Calculated properties

r2SCAN predicts that vacancy-mediated migration of indium in VN (vanadium nitride) [P-6m2] (In substituting for N together with an N vacancy as the initial state, whose lowest-energy solute-vacancy complex places In on an V site) (remark: a structure wasn't relaxed in its final electronic state) has a net Bader charge of the In atom in the transition state of -0.29 e, a magnetic moment of In at the transition state of 0.02 μ_B, a saddle-point relaxation volume of 22.6 Å3, a shortest In–N separation in the transition-state geometry of 2.30 angstrom and a shortest In–V separation in the transition-state geometry of 2.30 angstrom. HISS + transition-state theory with a kT/h prefactor predicts that N-vacancy defect near the interface between Al2O3 and Al0.25Ga0.75N(0001) (4.0 Å into the Al0.25Ga0.75N from interface 1, the Ga face, (0001), of Al0.25Ga0.75N against Al2O3, total charge +1, reaction: the N vacancy + H2 → 2 H on its cations) (remark: one path at one site in one model; the H2 is bound to the site; not checked against measurements) has a log10 k_−1 (k_−1 in s⁻¹, reverse step, ZPE-corrected) at 125 °C of -13.3 and a log10 k_−1 (k_−1 in s⁻¹, reverse step, ZPE-corrected) at 400 °C of -2.4. r²SCAN molecular dynamics predicts that a recoiling Sb atom in Sb2Te3 (tetradymite structure, bonded to 6 Te, 140-atom cell at 0 K, at r2SCAN+rVV10's lattice, kicked along [-0.84 1 -0.16 -0.28], 14° from pointing at a bonded neighbour, on a line that passes 0.8 Å from the Te atom 3.1 Å ahead, one trajectory after a recoil of 10.9 eV) (remark: an atom ends near the limit at which its site counts as vacant) has a number of surviving Sb vacancies of 1 and a number of surviving Te vacancies of 0.00. PBEsol predicts that the band of the bend of GeH bonded to three Ge (2 modes per cell) at the reacting site after the step SiH3CH3(g) → SiH2CH3* + H* (at the two atoms of one dimer (bare Ge and bare Ge)) on Ge(001)-2×1 surface without adsorbates (2.6 nm² per periodic cell) (remark: not checked against measurements; the product may have lower forms; rough, from few k-points) has an infrared band strength per cell, summed over the two in-plane axes of 970 km/mol. a mean-field microkinetic model on optB88-vdW//rev-vdW-DF2 (worse than guessing on published processes) gives Mo(N(CH3)2)4/SiH3CH3 thermal ALD of Mo5Si3 on Si-terminated Mo5Si3(110) (doses: 10 Pa for 2 s then 100 Pa for 10 s, with 5 s purges) (remark: this model missed its lab check; growth from the precursor alone may be false; the model has no sink for the precursor's carbon, so any that stays limits growth; saturation is unsure, as dense layers rebuild the surface; no growth of Mo5Si3, with solid C favoured; that may be false, as this functional puts deposition too far uphill; not yet steady) a net growth per cycle of molybdenum at a deposition temperature of 200 °C of 0.00 atoms/nm² and a net growth per cycle of silicon at a deposition temperature of 200 °C of 0.016 atoms/nm². r²SCAN + T-matrix and Boltzmann transport gives nitrogen at an interstitial site in Si (silicon) (q = -1, defect density 1×10²⁰ cm⁻³, without phonon-carrier scattering) (remark: this method missed its lab check on dopants that give free carriers; rough, as an atom is too loosely held to be harmonic; its structure depends on the supercell's size) an average rate of phonon scattering by defects at 1 THz of 0.11 ns⁻¹, an average rate of phonon scattering by defects at 1.5 THz of 0.72 ns⁻¹, an average rate of phonon scattering by defects at 2 THz of 1.2 ns⁻¹, an average rate of phonon scattering by defects at 3 THz of 41 ns⁻¹, an average rate of phonon scattering by defects at 4 THz of 92 ns⁻¹ and an average rate of phonon scattering by defects at 6 THz of 71 ns⁻¹. HSE06 ΔSCF predicts that an O atom (bonded to 2 Si at 1.64 Å with an angle of 124°; 2.7 Å from the defect's centre; 3.6 Å into the amorphous SiO2 from the interface) at a Si dangling bond (backed by three O) with added OH (charge 0; 4.5 Å into the amorphous SiO2 from the interface) in a stack of SiO2 on Si(110) (remark: atoms' shifts narrowly missed their lab check; one small model of the interface) has an O 1s core-level shift relative to the same atom in the defect-free structure of 0.36 eV. PBE0-D3(BJ) on r²SCAN+rVV10 geometries predicts that one Ne atom in Sc2O3 glass (at one cell's bottleneck, in a ring of 4 Sc and 4 O atoms, centred 1.92 Å from the nearest atom of the undisturbed glass, closest contact Ne to O 2.16 Å) (remark: not checked against measurements; a learned potential made the glass) has an energy barrier for permeation from the gas phase to the highest saddle point on the most favourable path through the glass of 2.32 eV and a migration barrier from the lowest-energy site to the highest saddle point on the most favorable path through the glass of 1.33 eV.